First-principles data

V, (111) film, about 8 Å thick, with Ta for the outermost V by rVV10+SOC -> work function φ 3.75 eV
CuSbSe [Pnma, No. 62], neutral vacant antimony site (Va$_{\mathrm{Sb}}$), 24-site supercell, all Δμ = 0 relative to the elemental phases by hybrid DFT (HSE06) (remark: doubtful: it includes the strain energy of another functional's geometry) -> E$_{form}$ 1.79 eV
A15 Cr$_{3}$Si, substitutional arsenic impurity at the chromium site (As$_{\mathrm{Cr}}$), 1 out of 24 by DFT (PBEsol) -> energy of substitution 2.24 eV
In$_{4}$MgSr$_{5}$ [P4/mmm, No. 123] by SCAN+rVV10 -> near-Fermi-level density of states (DOS, window half-width ≈ 0.2 eV) 0.538 states/eV per atom
YAlCO [P63mc] by hybrid DFT (HSE06) -> calculated largest energy gap near the Fermi level 2.202 eV, calculated E$_{gap}$ (HOMO-LUMO) 2.202 eV
La2BiTe [R-3m] by DFT (r2SCAN) -> near-Fermi-level density of states (DOS, window half-width ≈ 0.4 eV) 0.477 states/eV per atom
Co$_{3}$RbO$_{6}$, thin (010)-oriented layer, ~13 Å thick, indexed on the ordered crystal's axes by hybrid DFT (HSE06) -> near-Fermi-level density of states (DOS, window half-width ≈ 0.2 eV) 0.080 states/eV per atom, spin polarization near the Fermi level -100 %, maximum site-projected spin moment 2.139 Bohr magnetons
AlKSiO$_{4}$ [I$\bar{4}$, No. 82], neutral vacant aluminum site (Va$_{\mathrm{Al}}$), 28 atoms per supercell by SOGGA11-X -> calculated largest energy gap near the Fermi level 3.817 eV, calculated E$_{gap}$ (HOMO-LUMO) 1.883 eV, total spin moment per cell 3 Bohr magnetons, maximum site-projected spin moment 0.562 Bohr magnetons
HgGeS, thin (11$\bar{2}$0)-oriented layer, thickness ≈ 9 Å, Pb substituted for the outermost Ge by hybrid DFT (HSE06) -> calculated band-gap energy 0.89 eV
TaMo3S3Se5 [P3m1], neutral Se-on-Mo antisite (site 2 of 3), 36-atom cell by r2SCAN+rVV10 -> near-Fermi-level density of states (DOS, window half-width ≈ 0.4 eV) 0.293 states/eV per atom
In$_{3}$P$_{2}$As(10$\bar{1}$0) surface [P6$_{3}$mc, No. 186], 7.3 Å thick film by hybrid DFT (HSE06) -> calculated band-gap energy 1.71 eV
InAlN2 [Pna21], (010) surface, 13.3 Å film by hybrid DFT (HSE06) -> calculated minimum direct band gap 2.506 eV; vs experimental value: Al0.5In0.5N (alloy, wurtzite, P63mc): optical gap = 2.56 eV (film, sputtered on sapphire, degenerate n-type 10^20-10^21 cm-3, Burstein-Moss shifted)
Sn4SSe7, Cl substituting for Se (site 7 of 7) in a sheet, 1 in 21 by hybrid DFT (HSE06) (remark: doubtful) -> energy of substitution -0.42 eV
MnCa$_{2}$I$_{6}$ [P$\bar{3}$1m, No. 162], nanosheet, 2-layer-thick film by r2SCAN+rVV10 -> maximum site-projected spin moment 4.656 Bohr magnetons
MnYGe, thin (001)-oriented layer, ~14 Å thick, indexed on the ordered crystal's axes by hybrid DFT (HSE06) (remark: doubtful) -> work function φ 2.77 eV
ordered MgIn$_{1.5}$Ga$_{0.5}$O$_{4}$ [R$\bar{3}$m, No. 166] by DFT (PBEsol) -> calculated largest energy gap near the Fermi level 1.975 eV, calculated E$_{gap}$ (HOMO-LUMO) 1.975 eV
RhCaSi(100) surface [P4/nmm, No. 129], 6.1 Å thick film by DFT (LDA) (remark: doubtful: it includes the strain energy of another functional's geometry) -> surface energy γ 1.41 J/m²
In$_{2}$YKI$_{6}$ [R3, No. 146], neutral vacant indium site (Va$_{\mathrm{In}}$) (site 2 of 2), 30 atoms per supercell by WC -> total spin moment per cell 0.998 Bohr magnetons, maximum site-projected spin moment 0.306 Bohr magnetons
GaNiTi$_{4}$N$_{2}$ [P$\bar{6}$m2, No. 187] by BEEF-vdW -> calculated band-gap energy 0.00 eV
TiSc$_{4}$O$_{4}$Se$_{4}$ [C2/m, No. 12] by AM05 (remark: doubtful: it includes the strain energy of another functional's geometry) -> E$_{form}$ -2.57 eV per atom
YPd5Al2 [I4/mmm] by DFT (PBEsol) -> near-Fermi-level density of states (DOS, window half-width ≈ 0.2 eV) 0.262 states/eV per atom
Zn$_{6}$CuPtBa$_{2}$ [R$\bar{3}$m, No. 166], substitutional cadmium impurity at the zinc site (Cd$_{\mathrm{Zn}}$), 1 out of 18 by DFT (r2SCAN) -> unit-cell parameter a 6.630 Å, cell length c 17.37 Å, avg. dopant–NN distance (6 neighbors) 2.870 Å, volume change per atom 1.335 %
Cu$_{2}$SiSe$_{3}$(100) surface [Cmc2$_{1}$, No. 36], 17.2 Å thick film by HISS -> calculated minimum direct band gap 2.529 eV
ordered K$_{1.5}$Na$_{0.5}$O [P$\bar{3}$m1, No. 164] by optB86b-vdW (remark: doubtful: it includes the strain energy of another functional's geometry) -> ΔH$_{mix}$ relative to Na$_{2}$O (P$\bar{3}$m1) and K$_{2}$O (P$\bar{3}$m1) 5.948 meV atom⁻¹
In2Al4As5Sb [P3m1] by B3LYP -> calculated largest energy gap near the Fermi level 1.320 eV, calculated E$_{gap}$ (HOMO-LUMO) 1.320 eV
Mg$_{4}$Co [Pm$\bar{3}$m, No. 221] by hybrid DFT (HSE06) -> E$_{form}$ 0.44 eV per atom
YFrPo$_{2}$ [P6$_{3}$/mmc, No. 194], substitutional iodine impurity at the polonium site (I$_{\mathrm{Po}}$), 6.25% I substitution by MS0 (remark: doubtful) -> total spin moment per cell 0.333 Bohr magnetons, maximum site-projected spin moment 0.045 Bohr magnetons
Ca2BiSbO6 [R-3], As substituting for Sb, 1 in 4 by DFT (r2SCAN) -> unit-cell parameter a 5.850 Å, cell length c 13.95 Å, avg. dopant–NN distance (6 neighbors) 1.876 Å, volume change per atom -2.115 %
NiMn$_{2}$Sr$_{3}$O$_{9}$ [P$\bar{3}$m1, No. 164] by PET-OMat-S (machine-learned potential) -> average volume per atom 11.9 Å3/atom
Ni$_{5}$Pd$_{2}$Pt [Pmm2, No. 25], neutral vacant platinum site (Va$_{\mathrm{Pt}}$), 32 atoms per supercell by DFT (PBEsol) -> near-Fermi-level density of states (DOS, window half-width ≈ 0.4 eV) 1.500 states/eV per atom, spin polarization near the Fermi level -56.00 %, total spin moment per cell 17.59 Bohr magnetons, maximum site-projected spin moment 0.794 Bohr magnetons
Na$_{3}$B$_{20}$ [Cmmm, No. 65], neutral vacant boron site (Va$_{\mathrm{B}}$) (site 4 of 6), 46 atoms per supercell by DFT (r2SCAN) -> near-Fermi-level density of states (DOS, window half-width ≈ 0.4 eV) 0.064 states/eV per atom
TaNaOCl$_{4}$ [C2/m, No. 12] by rev-vdW-DF2 -> calculated minimum direct band gap 2.769 eV